crystal  space group  method  states at Fermi level with spin-orbit coupling [per eV per atom]
HfIr3Ga2  P4/mmm  r2SCAN  0.23
Mg5Sb4  Cmce, No. 64  r2SCAN  0.22